Simulation summary

## hP16-WB3 (P63/mmc), neutral W vacancy (site 1 of 2), 48-atom cell
HSE06 results
density of states within about 0.4 eV of the Fermi energy: 0.216 states/eV per atom

## 3R-NbSe₂, Ta substituting for Nb, 25% Ta
GFN1-xTB (tight binding) results
remark: doubtful: the cells may differ in a second way, such as a distortion that only some of them made, so their differences needn't come from the stated change
density of states within about 0.4 eV of the Fermi energy: 1.052 states/eV per atom

## Hf₄S₅Se₂Te (Cm), As substituting for S (site 2 of 5), 1 in 20
r2SCAN+D3(BJ) results
density of states within about 0.4 eV of the Fermi energy: 0.085 states/eV per atom

## La₂IrAgZn (P1̄), neutral Ag-on-Ir antisite defect, 30-atom cell
HSE12 results
density of states within about 0.4 eV of the Fermi energy: 0.535 states/eV per atom

## Ti3Nb3Ir2 (Pmm2)
HSE06 results
density of states within about 0.4 eV of the Fermi energy: 0.659 states/eV per atom

## LaIrSbO (P4/nmm)
r2SCAN+SOC results
density of states within about 0.4 eV of the Fermi energy: 0.340 states/eV per atom

## RuCo₃Ge₃Si (R3), neutral Ru-on-Ge antisite defect, 32-atom cell
LDA results
density of states within about 0.4 eV of the Fermi energy: 0.777 states/eV per atom
net spin magnetic moment per cell: 0.004 μ_B
largest atomic spin magnetic moment: 0.003 μ_B

## CaB₂NbO₆ (R3̄)
r2SCAN+rVV10 results
density of states within about 0.4 eV of the Fermi energy: 0.682 states/eV per atom

## MnPt3 (P63/mmc), Cr substituting for Mn, 16.7% Cr
HISS results
density of states within about 0.4 eV of the Fermi energy: 0.407 states/eV per atom
spin polarization near the Fermi level: -11.69 %
net spin magnetic moment per cell: 33.56 μ_B
largest atomic spin magnetic moment: 4.437 μ_B

## V₅S₈ (C2/m), P substituting for vanadium (site 1 of 3), 5% P
r²SCAN results
density of states within about 0.4 eV of the Fermi energy: 0.373 states/eV per atom
spin polarization near the Fermi level: 82.95 %
net spin magnetic moment per cell: 34 μ_B
largest atomic spin magnetic moment: 1.967 μ_B

## ErIr₂Si₂ (I4/mmm)
r²SCAN results
remark: doubtful
density of states within about 0.4 eV of the Fermi energy: 0.626 states/eV per atom

## Co₂NiCuAl₄ (Pmm2), Pd substituting for Co (site 2 of 2), 1 in 8
optB88-vdW results
density of states within about 0.4 eV of the Fermi energy: 0.410 states/eV per atom

## W₃P (C2)
r²SCAN results
density of states within about 0.4 eV of the Fermi energy: 0.570 states/eV per atom

## Ir₃RhSi₄ (Pm), neutral vacant Si site (site 3 of 4), 32-atom cell
PBEsol results
density of states within about 0.4 eV of the Fermi energy: 0.442 states/eV per atom

## Hf₂Ge (I4/mcm), Zn substituting for Ge, 1 in 8
HSE12 results
density of states within about 0.4 eV of the Fermi energy: 0.357 states/eV per atom

## Ta₂NbSi₃C₆ (P3m1), neutral Nb-on-Si antisite defect (site 1 of 3), 36-atom cell
PBEsol results
density of states within about 0.4 eV of the Fermi energy: 0.202 states/eV per atom

## Ta₈W (I4/mmm), neutral vacant Ta site (8-fold site), 27-atom cell
optPBE-vdW results
density of states within about 0.4 eV of the Fermi energy: 1.189 states/eV per atom

## Ca₄InSb (P4/mmm), P substituting for Sb, 1 in 4
HSE06 results
density of states within about 0.4 eV of the Fermi energy: 0.247 states/eV per atom

## Ba₄PdSeI₂ (P2/m), neutral Se-on-Pd antisite defect, 32-atom cell
HSE03 results
density of states within about 0.4 eV of the Fermi energy: 0.619 states/eV per atom

## Ru₅Rh₂Al₇ (P2/m), Si substituting for Al (site 3 of 4), 1 in 14
r2SCAN+rVV10 results
density of states within about 0.4 eV of the Fermi energy: 0.512 states/eV per atom

## Mo₆CoAg (Pm3̄), In substituting for Ag, 1 in 4
HSE12s results
density of states within about 0.4 eV of the Fermi energy: 0.489 states/eV per atom
spin polarization near the Fermi level: 2.88 %
largest atomic spin magnetic moment: 2.634 μ_B

## W₅Ge₄Si₆ (I4mm)
HSE06 results
density of states within about 0.4 eV of the Fermi energy: 0.097 states/eV per atom

## Ta₅VCN₅ (P3m1), neutral vacant vanadium site, 48-atom cell
r²SCAN results
density of states within about 0.4 eV of the Fermi energy: 0.346 states/eV per atom
spin polarization near the Fermi level: 20.10 %
net spin magnetic moment per cell: 1.306 μ_B
largest atomic spin magnetic moment: 0.605 μ_B

## Sr₂Ni₄Ga₃Sn (C222)
r²SCAN results
density of states within about 0.4 eV of the Fermi energy: 0.572 states/eV per atom

## ScIr2In (P4/mmm)
HSEsol results
density of states within about 0.4 eV of the Fermi energy: 0.143 states/eV per atom

## BaGa₃Si (I4mm), neutral Si-on-Ga antisite defect (4-fold site), 45-atom cell
PBEsol+D3 results
density of states within about 0.4 eV of the Fermi energy: 0.312 states/eV per atom

## Ca₂Pt₃InGa₄ (P4̄m2), neutral vacant Ga site (site 3 of 3), 30-atom cell
PBEsol results
density of states within about 0.4 eV of the Fermi energy: 0.454 states/eV per atom

## Sn2GeSi2 (P-1)
SG4 results
density of states within about 0.4 eV of the Fermi energy: 0.115 states/eV per atom

## Hf3Ta2Se10 (C2/m)
r2SCAN+D3(BJ) results
density of states within about 0.4 eV of the Fermi energy: 0.282 states/eV per atom

## ScNbRuRh (F4̄3m), neutral Sc-on-Ru antisite defect, 32-atom cell
PBEsol results
density of states within about 0.4 eV of the Fermi energy: 0.842 states/eV per atom

## Mn₂Co₄ZnIn (P4/mmm)
OFR2 results
density of states within about 0.4 eV of the Fermi energy: 1.067 states/eV per atom
spin polarization near the Fermi level: 12.25 %
largest atomic spin magnetic moment: 3.002 μ_B

## W₂Ru₃Ir₃ (P6̄m2), Ta substituting for W (site 1 of 2), 1 in 6
HSE06 results
density of states within about 0.4 eV of the Fermi energy: 0.348 states/eV per atom